Simulation summary

Crystal & Space group & Method & Remark & Result \\
\hline
Ca$_2$PoTe & P4/mmm, #123 & HSE06 & - & Voigt–Reuss–Hill shear modulus 23.80 GPa; VRH-averaged elastic modulus E 58.81 GPa; CaPo–CaTe mixing energy (Fm-3m endmembers as reference) 5.382 meV atom⁻¹; VRH Poisson's ratio 0.236; speed of sound (longitudinal, polycrystalline) 3.662 km s⁻¹; aggregate shear-wave velocity V$_S$ 2.154 km s⁻¹ \\
SrCo4RhP2 & Immm & PET-OMat-S (machine-learned potential) & - & Voigt–Reuss–Hill shear modulus 68.65 GPa; VRH-averaged elastic modulus E 174.3 GPa; highest Gamma-point phonon wavenumber of the calculated cell 382.3 cm⁻¹; SrRh$_5$P$_2$–SrCo$_5$P$_2$ mixing energy (Immm endmembers as reference) -1.724 meV atom⁻¹; VRH Poisson's ratio 0.269; speed of sound (longitudinal, polycrystalline) 5.490 km s⁻¹ \\
Zr5AgIn4 & P4/mmm & MACE-MPA-0 (machine-learned potential) & - & Voigt–Reuss–Hill shear modulus 43.54 GPa; VRH-averaged elastic modulus E 113.8 GPa; elastic stiffness constant C$_{11}$ 148.7 GPa; elastic stiffness constant C$_{12}$ 63.91 GPa; elastic stiffness constant C$_{13}$ 80.66 GPa; elastic stiffness constant C$_{33}$ 132.5 GPa \\
AlGe$_3$Rh$_4$Y$_2$ & P-4m2, #115 & PET-OMAD-S (machine-learned potential) & - & Voigt–Reuss–Hill shear modulus 31.28 GPa; VRH-averaged elastic modulus E 87.39 GPa; elastic stiffness constant C$_{11}$ 168.3 GPa; elastic stiffness constant C$_{12}$ 115.3 GPa; elastic stiffness constant C$_{13}$ 134.5 GPa; elastic stiffness constant C$_{33}$ 176.3 GPa \\
AgAsGa$_2$SSe & C222$_1$, #20 & PBEsol & - & Voigt–Reuss–Hill shear modulus 25.01 GPa; VRH-averaged elastic modulus E 66.45 GPa; highest Gamma-point phonon wavenumber of the calculated cell 322.1 cm⁻¹; AgGa$_2$AsSe$_2$–AgGa$_2$AsS$_2$ mixing energy (I-4m2 endmembers as reference) -1.767 meV atom⁻¹; VRH Poisson's ratio 0.328; speed of sound (longitudinal, polycrystalline) 4.301 km s⁻¹ \\
Nb6Al7 & R-3m & SevenNet-l3i5 (machine-learned potential) & - & Voigt–Reuss–Hill shear modulus 56.65 GPa; VRH-averaged elastic modulus E 151.4 GPa; elastic stiffness constant C$_{11}$ 239.7 GPa; elastic stiffness constant C$_{12}$ 119.6 GPa; elastic stiffness constant C$_{13}$ 101.9 GPa; elastic stiffness constant C$_{33}$ 265.4 GPa \\
Cd$_8$S$_3$Se$_4$Te & Cm, #8 & SevenNet-l3i5 (machine-learned potential) & - & Voigt–Reuss–Hill shear modulus 13.88 GPa; VRH-averaged elastic modulus E 37.91 GPa; highest Gamma-point phonon wavenumber of the calculated cell 248.6 cm⁻¹; Cd$_2$SeS–Cd$_2$TeSe mixing energy (Pmc21 endmembers as reference) 8.620 meV atom⁻¹; VRH Poisson's ratio 0.365; speed of sound (longitudinal, polycrystalline) 3.580 km s⁻¹ \\
Cs$_4$SSe & R-3m, #166 & PBEsol & doubtful: it relaxed to a cell whose proportions differ from the given one's by over 8% & Voigt–Reuss–Hill shear modulus 5.71 GPa; VRH-averaged elastic modulus E 15.18 GPa; VRH Poisson's ratio 0.328; speed of sound (longitudinal, polycrystalline) 2.386 km s⁻¹; aggregate shear-wave velocity V$_S$ 1.206 km s⁻¹; Debye temperature (elastic) 113.0 K \\